First-principles data

Formula	Space group	Theory	Result
GeSb4S7	P21/m	r2SCAN+rVV10	field gradient Vzz (Ge) -8.23 ×10²¹ V/m²; field gradient's asymmetry (Ge) 0.05; quadrupole coupling size (Ge) 39.0 MHz; highest NQR line (Ge) 6.50 MHz
CoV2Te6	C2/m	HSE06	calculated band gap 0.00 eV
C17H14Cl2N2O2	P-1	r2SCAN+rVV10	electrons per atom (filled shells, N 2p) 3.4; band centre from the valence band top (filled shells, N 2p) -5.56 eV; electrons per atom (filled shells, Cl 3p) 5.1; band centre from the valence band top (filled shells, Cl 3p) -4.00 eV
Sr2HfGeO6	P4/mmm	r2SCAN	electron density of states mass 0.37 m_e; effective density of conduction states at 300 K 5.6e+18 per cm³; distance to the next conduction band 1.60 eV; hole mass 2.0 m_e; hole density of states mass 5.4 m_e; effective density of valence states at 300 K 3.2e+20 per cm³
ScTi5Ga6	C2/m	r2SCAN	plasma frequency 3.51 eV; rms Fermi velocity 3.55 ×10⁵ m/s; resistivity times mean free path 16.0 ×10⁻¹⁶ Ω m²; lowest plasma frequency 2.98 eV; highest plasma frequency 3.81 eV; resistivity times mean free path along best axis 13.7 ×10⁻¹⁶ Ω m²
Ba3Sr4Ca2	C2/m	r2SCAN	calculated band gap 0.00 eV
CoRhSi	Cmcm	r2SCAN	field gradient Vzz (Si) -2.60 ×10²¹ V/m²; field gradient's asymmetry (Si) 0.32
Sc2ZrRh5Ge2	P4/mbm	r2SCAN	absorption of a small sphere in water (400 to 700 nm) 14 μm²/μm³; absorption of a small sphere in water (700 to 1350 nm) 4.9 μm²/μm³
ordered Hg0.25Cd0.75Cl2	R-3m	HSE06	calculated band gap 3.78 eV
HfRh2	Cmmm	r2SCAN	mean Bader basin volume (Hf) 12.4 Å³; mean Bader basin volume (Rh) 17.3 Å³
Co3FeS4	P-43m	r2SCAN	formation energy -0.44 eV per atom
Zr3RuS6	R-3	r2SCAN	mean Bader basin volume (Zr) 12.8 Å³; mean Bader basin volume (Ru) 14.5 Å³; mean Bader basin volume (S) 23.7 Å³
BaNiGe3	Cmcm	r2SCAN	unscreened plasma energy of free electrons 4.26 eV; least unscreened plasma energy over polarisations 3.19 eV; lowest plasmon 12.95 eV; plasmonic quality −ε1/ε2 at 633 nm 0.09; sunlight absorbed by an opaque piece 41 %; daylight through a 10 nm film 25 %
Y2Mg3Ag	Pmm2	r2SCAN	electrons per atom (filled shells, Y 4d) 2.5; band centre from the Fermi level (filled shells, Y 4d) -1.30 eV; electrons per atom (filled shells, Ag 4d) 9.8; band centre from the Fermi level (filled shells, Ag 4d) -4.96 eV
ordered ScTe0.75Se0.25	Cmmm	r2SCAN	resistivity times mean free path along worst axis 35.1 ×10⁻¹⁶ Ω m²
La3Ag2Ga3	Cmcm	r2SCAN	formation energy -0.56 eV per atom